First-principles data

compound, symmetry, method, remark, "energy of mixing ΔE_mix (reference states: In4AsSb3 and Al4AsSb3, both in space group P-43m) [meV/atom]"
Al2In2AsSb3, Cmm2, WC, doubtful: it includes the strain energy of another functional's geometry, 8.535